First-principles data

crystal, space group, functional, remark, longitudinal wave speed cL in a polycrystal [km s⁻¹], vt (polycrystal) [km s⁻¹], θD from elastic constants [K]
Lu3ScZn2In2, I4mm, DFT-HSE06, -, 3.724, 2.111, 247.2
CsRbS, F-43m, PET-MAD-S 1.6 (machine-learned potential), -, 2.728, 1.369, 131.2
TiV2RuN2, Imm2, DFT-PBEsol, -, 7.396, 4.032, 605.8
Ca2MgZnGa4Al2, C222, DFT-PBEsol, -, 5.374, 3.281, 399.7
Ti3Zn6Si2Ge, C2/m, DFT-PBEsol, -, 5.972, 3.506, 480.1
NaAuTe, F-43m, PET-MAD-S 1.6 (machine-learned potential), -, 2.938, 1.572, 179.0
MgCuSn, F-43m, PET-OMAD-S (machine-learned potential), -, 4.438, 2.489, 307.0
Y2VPO8, I-4m2, DFT (LDA), -, 7.254, 3.646, 530.4
Ba2Y2Ag2S2Te3Se, Cm, DFT-r2SCAN, -, 3.763, 2.159, 233.1
CrMo2Si, Ama2, DFT-PBEsol, -, 7.319, 4.087, 570.8
MgCuNiAl, F-43m, PET-OMat-S (machine-learned potential), -, 5.781, 3.138, 438.0
Ca2AlAsO6, Fm-3m, MACE-MPA-0 (machine-learned potential), -, 8.551, 5.210, 782.9
In3BP3Sb, Amm2, DFT-HSE06, -, 5.034, 2.859, 329.9
PtCuZn4, C2/m, DFT-PBEsol, -, 4.306, 1.969, 278.3
TiSiO4, F-43m, SevenNet-l3i5 (machine-learned potential), -, 8.629, 3.625, 442.5
V6Mo3Ti2Cr, Immm, DFT-PBEsol, -, 5.897, 2.379, 334.1
Sr4YSc7O16, Pm, DFT-PBEsol, -, 7.367, 4.168, 594.4
SrAs2SeS3, P1, DFT-PBEsol, doubtful: it relaxed to a cell whose proportions differ from the given one's by over 8%, 2.848, 1.425, 159.8
Sr2Ag3AuAl6, P-6m2, DFT-PBEsol, -, 4.890, 2.831, 346.4
BaSrCaS3, C2/m, DFT-PBEsol, -, 5.031, 2.908, 321.0
AuGaSn, F-43m, SevenNet-l3i5 (machine-learned potential), -, 2.797, 0.783, 93.30
MgYPdAu, F-43m, SevenNet-l3i5 (machine-learned potential), -, 3.223, 0.714, 89.15
ZrCu4Sn, F-43m, MACE-MPA-0 (machine-learned potential), doubtful: the cell is unstable against strain in DFT, 3.734, 1.333, 182.9
V2MoRh, Fm-3m, PET-OMat-S (machine-learned potential), -, 5.994, 2.981, 412.4